Formula; Symmetry; Case; experiment; Method; Theoretical band gap [eV]
HfO4W; P-421m; -; -; TPSS; 0.0
InS2Sc; P-3m1; -; -; r2SCAN meta-GGA; 0.0
Ag3Al5; Pmmm; on the lattice of Ag3Sn5; -; AM05; 0.0
zirconium triselenide (ZrSe3); P21/m; +2% biaxial strain parallel to (001); unstrained ZrSe3 (ZrSe3 type, P21/m): optical gap 1.25 eV; HSE06+D3(BJ); 1.3
VW3; Immm; -0.8% biaxial strain parallel to (010); -; MS-B86bl; 0.0
CGe3PbSi3; P3m1; -; -; HSE06 hybrid DFT; 0.0
NaAgSe; Cmme; -; -; PBEsol+D3(BJ); 1.9
FeNi2Ga; P4/mmm; at 5 GPa; -; DFT (PBEsol); 0.0